DFT results

Calculations on Be₂C (111) (Fm3̄m) on top of NaInSe₂ (011̄2) (R3̄m) with r2SCAN+rVV10 with HSE06 band edges yield a VBM of Be₂C relative to NaInSe₂ of 1.45 eV and a CBM of Be₂C relative to NaInSe₂ of 1.57 eV.
Calculations on Pnma Mg2SiO4(100) on P63/mmc MoTe2(0001) with r2SCAN+rVV10 with HSE06 band edges yield a VBM of Mg₂SiO₄ relative to MoTe₂ of -1.50 eV and a CBM of Mg₂SiO₄ relative to MoTe₂ of 4.08 eV.
Calculations on InGaO₃ (112̄0) (P6₃/mmc) on top of InP (100) (F4̄3m), coincidence cell 2 with r2SCAN+rVV10 with HSE06 band edges yield a VBM of InGaO₃ relative to InP of -2.19 eV and a CBM of InGaO₃ relative to InP of -0.277 eV.
With r2SCAN+rVV10 with HSE06 band edges, we obtain for ZnO (112̄0) (P6₃mc) on top of ZnGeP₂ (100) (I4̄2d) a VBM of ZnO relative to ZnGeP₂ of -1.58 eV and a CBM of ZnO relative to ZnGeP₂ of -0.926 eV.
Calculations on GeO₂ (110) (P4₂/mnm) on top of CuInS₂ (101) (I4̄2d) with r2SCAN+rVV10 with HSE06 band edges yield a VBM of GeO₂ relative to CuInS₂ of -2.74 eV and a CBM of GeO₂ relative to CuInS₂ of -0.178 eV.
Calculations on Cu₂ZnGeS₄ (103) (I4̄2m) on top of CuGaS₂ (103) (I4̄2d), coincidence cell 2 with r2SCAN+rVV10 with HSE06 band edges yield a VBM of Cu₂ZnGeS₄ relative to CuGaS₂ of 0.0849 eV and a CBM of Cu₂ZnGeS₄ relative to CuGaS₂ of -0.437 eV.
With r2SCAN+rVV10 with HSE06 band edges, we obtain for YOF (0001) (R3̄m) on top of ZnO (0001)A (P6₃mc) a VBM of YOF relative to ZnO of -0.0968 eV and a CBM of YOF relative to ZnO of 4.04 eV.
Calculations on MoTe₂ (0001) (P6₃/mmc) on top of SiC (111)B (F4̄3m) with r2SCAN+rVV10 with HSE06 band edges yield a VBM of MoTe₂ relative to SiC of 0.0723 eV and a CBM of MoTe₂ relative to SiC of -0.943 eV.
With r2SCAN+rVV10 with HSE06 band edges, we obtain for BAs (110) (F4̄3m) on top of Cu₂CdSiTe₄ (110) (I4̄2m) a VBM of BAs relative to Cu₂CdSiTe₄ of -0.216 eV and a CBM of BAs relative to Cu₂CdSiTe₄ of 0.399 eV.
Calculations on MoTe₂ (0001) (P6₃/mmc) on top of BaGeO₃ (001) (P2₁2₁2₁) with r2SCAN+rVV10 with HSE06 band edges yield a VBM of MoTe₂ relative to BaGeO₃ of 1.93 eV and a CBM of MoTe₂ relative to BaGeO₃ of -2.37 eV.
With r2SCAN+rVV10 with HSE06 band edges, we obtain for Imma Zn2SnO4(101) [spinel (111)] on P21/m V2O5(001) a VBM of Zn₂SnO₄ relative to V₂O₅ of 1.41 eV and a CBM of Zn₂SnO₄ relative to V₂O₅ of 1.39 eV.
Calculations on P4bm Ba2TiSi2O8(100) on Pnma ScAlO3(110) with r2SCAN+rVV10 with HSE06 band edges yield a VBM of Ba₂TiSi₂O₈ relative to ScAlO₃ of -0.535 eV and a CBM of Ba₂TiSi₂O₈ relative to ScAlO₃ of -1.21 eV.